Computed values

Task: estimate the r²SCAN+rVV10 with HSE06 band edges result for the point defect Al_Si in Ag2CdSe3SiTe (space group No. 8) (at the chemical potential limit most favorable to the defect).
Answer: defect formation energy ΔH_D,q (q = 0, E_F = E_V) 0.73 eV and defect formation energy ΔH_D,q (q = -1, E_F = E_V) 0.79 eV

Task: estimate the DD-RSH-CAM result for the point defect Va_N in BGa7N8 (space group No. 8) (Wyckoff site 4b, x = 0.08, y = 0.28, z = 0.53) (remark: further charges may be stable).
Answer: 0–0 transition energy for electron capture starting from charge state +2 3.10 eV, Franck-Condon shift d_FC for capture of an electron by a center of charge +2 1.03 eV, average phonon energy for electron capture in charge state +2 47 meV, Huang–Rhys factor (lower bound) for electron capture in the +2 charge state 22.0, classical nonradiative multiphonon (NMP) barrier for electron capture in charge state +2 1.03 eV and emission peak energy for radiative electron capture in charge state +2 2.07 eV

Q: What does r²SCAN give for the Va_Hf–Si_Hf pair in ordered Hf0.5Zr0.5O2 (space group No. 7) (ordered alloy structure) (remark: Si_Hf–v_Hf(+1) can rearrange into a lower defect; the host may rearrange around Si_Hf–v_Hf(+1); a lower state of Si_Hf–v_Hf(+1) may be missing; the host may rearrange around Si_Hf–v_Hf(0))?
A: The charge-state transition level (0/1+) referenced to the VBM is 0.43 eV.

Q: What does HSE06 give for Si on Ga's site in Ga27As26N (space group P1) (site 1a at 0.26 0.52 0.93)?
A: The charge-state transition level (0/1+) referenced to the VBM is 1.07 eV and the charge-state transition level (0/1+) under the CBM is 0.00 eV.

Q: What does DD-RSH-CAM give for the point defect Si_Mg in olivine Mg2O4Si (4c (0.22, 0.25, 0.49)) (remark: further charges may be stable)?
A: The charge-state transition level (0/2+) referenced to the VBM is 6.57 eV and the charge-state transition level (0/2+) under the CBM is 2.54 eV.

Task: estimate the r²SCAN result for As2CuTm(100) (space group No. 129) (As2CuTm termination above As2CuTm).
Answer: work function Φ 4.1 eV

Q: What does r²SCAN+rVV10 give for CuO8Pt3 (space group No. 166)?
A: The cohesive energy per atom with spin-orbit coupling (SOC) is 4.20 eV atom⁻¹.

Task: estimate the r²SCAN result for Ag2CuN4O12(011) (space group No. 2) (2 O termination above O).
Answer: average surface stress (f_xx + f_yy)/2 (positive in tension) 0.0 N/m